According to DFT-PBEsol, the v_{Zn}[0] defect in tetragonal MgBeZn2O4 [I-42m] (40-atom host supercell) has a total spin moment m_s of the cell of 2 μB and a largest local magnetic moment (spin contribution) of 0.262 μB.
At the DFT (r2SCAN) level, the v_{O}[0] defect (1-fold site) in beta-cobalt sulfate (48-atom host supercell) (remark: not the ground state) shows a total spin moment m_s of the cell of 24 μB and a largest local magnetic moment (spin contribution) of 2.648 μB.
According to DFT (r2SCAN), the Se_{Cu} defect (site 1 of 3) in triclinic Cu3Mo2O9 [P-1] (substituted fraction x = 1/6) (remark: doubtful) has a total spin moment m_s of the cell of 3 μB.
At the r2SCAN+rVV10 level, the Pb_{Sb} defect (7-fold site) in monoclinic Ba5Sb4 [P2_1/c] (substituted fraction x = 1/16) shows a total spin moment m_s of the cell of 1 μB.
According to optB88-vdW, Ga substituting for Pb (site 2 of 2) in AcFePb2O6 [R3] (1 in 6) (remark: doubtful: the moment doesn't fit the electron count, so bands are partly filled on this k-mesh) has a total spin moment m_s of the cell of 10.12 μB and a largest local magnetic moment (spin contribution) of 3.825 μB.
At the hybrid DFT (HSE06) level, the Ge_{As} defect (site 1 of 4) in rhombohedral CdIn4As4Se [R3m] (substituted fraction x = 1/16) (remark: doubtful) shows a total spin moment m_s of the cell of 0.000 μB and a largest local magnetic moment (spin contribution) of 0.000 μB.
At the DFT (r2SCAN) level, the I_{Se} defect (7-fold site) in monoclinic Rb2SrSn2Se4 [C2/m] (substituted fraction x = 1/12) shows a total spin moment m_s of the cell of 1 μB and a largest local magnetic moment (spin contribution) of 0.273 μB.
At the HSE06+D3(BJ) level, the Pt_{Se}[0] defect (site 9 of 9) in trigonal VPt4SSe9 [P3m1] (45-atom host supercell) (remark: doubtful: differences from other cells or methods may come from unequal k-meshes, smearings or other settings) shows a total spin moment m_s of the cell of 4.465 μB and a largest local magnetic moment (spin contribution) of 1.754 μB.
At the hybrid DFT (HSE06) level, the Ag_{Pd} defect in hexagonal VPd3 [P6_3/mmc] (substituted fraction x = 1/18) shows a total spin moment m_s of the cell of 12.48 μB.
At the WC level, the N_{O} defect (site 1 of 4) in orthorhombic Zr2TiGeO8 [Cmm2] (substituted fraction x = 1/16) shows a total spin moment m_s of the cell of 1 μB and a largest local magnetic moment (spin contribution) of 0.711 μB.
According to DFT (r2SCAN), the Y_{i}[0] defect in hexagonal Y2LuScO6 [P-6m2] (30-atom host supercell) (remark: doubtful: the moment doesn't fit the electron count, so bands are partly filled on this k-mesh) has a total spin moment m_s of the cell of 0.750 μB and a largest local magnetic moment (spin contribution) of 0.032 μB.
At the DFT-PBEsol level, Cl substituting for Se (next to 1 Si and 1 Sn) in SnGe2SiSe8 [P2] (1 in 16) shows a total spin moment m_s of the cell of 0.981 μB and a largest local magnetic moment (spin contribution) of 0.185 μB.
At the LDA+U level, the Ge_{Fe} defect in monoclinic Cs4Fe2O5 [C2/c] (substituted fraction x = 1/8) (remark: not the ground state) shows a total spin moment m_s of the cell of 34 μB and a largest local magnetic moment (spin contribution) of 4.062 μB.
According to DFT (LDA), the Se_{F} defect in cubic Cs3SO4F [P-43m] (substituted fraction x = 1/4) has a total spin moment m_s of the cell of 1 μB.
At the MVS level, O substituting for As (site 4 of 4) in Ga2Al2PAs3 [Cm] (1 in 12) shows a total spin moment m_s of the cell of 1.006 μB and a largest local magnetic moment (spin contribution) of 0.225 μB.
According to r2SCAN+D3(BJ)-ATM, the Ru_{In} defect in hexagonal yttrium indium oxide (YInO3) [P6_3cm] (substituted fraction x = 1/6) has a total spin moment m_s of the cell of 3 μB.
According to r2SCAN+D3(BJ)-ATM, a neutral In vacancy (site 1 of 8) in In8P7Sb [R3m] (48-atom cell) (remark: doubtful: the moment doesn't fit the electron count, so bands are partly filled on this k-mesh) has a total spin moment m_s of the cell of 2.111 μB and a largest local magnetic moment (spin contribution) of 0.437 μB.
At the r2SCAN+rVV10 level, Ra substituting for Cs in CsBF4 [Pnma] (1 in 4) (remark: doubtful) shows a total spin moment m_s of the cell of 0.500 μB and a largest local magnetic moment (spin contribution) of 0.054 μB.
At the DFT-PBEsol level, the Ni_{P} defect in wurtzite-derived Zn2PN3 (25% Ni-doped) shows a total spin moment m_s of the cell of 1 μB and a largest local magnetic moment (spin contribution) of 0.507 μB.
According to HLE16, the N_{S} defect (next to 1 Ge) in melilite-type Sr2ZnGe2OS6 (substituted fraction x = 1/12) has a total spin moment m_s of the cell of 0.998 μB and a largest local magnetic moment (spin contribution) of 0.724 μB.
According to r2SCAN+rVV10, the B_{N} defect (next to 3 Ta and 3 V) in hexagonal Ta2NbVN4 [P-6m2] (substituted fraction x = 1/16) (remark: doubtful: the moment doesn't fit the electron count, so bands are partly filled on this k-mesh) has a total spin moment m_s of the cell of 0.620 μB and a largest local magnetic moment (spin contribution) of 0.099 μB.
At the r2SCAN+rVV10 level, a neutral Hf interstitial in In2HfSe3 [P21/m] (48-atom cell) (remark: doubtful: the moment doesn't fit the electron count, so bands are partly filled on this k-mesh) shows a total spin moment m_s of the cell of 0.768 μB and a largest local magnetic moment (spin contribution) of 0.201 μB.
At the DFT (r2SCAN) level, the Hf_{i}[0] defect in trigonal ordered Hf0.8Zr0.2S1.8Se0.2 [P3m1] (60-atom host supercell) (remark: doubtful) shows a total spin moment m_s of the cell of 0.001 μB.
At the DFT (r2SCAN) level, the I_{Te} defect in monoclinic SbGaS2Te [Cc] (substituted fraction x = 1/6) shows a total spin moment m_s of the cell of 0.998 μB and a largest local magnetic moment (spin contribution) of 0.278 μB.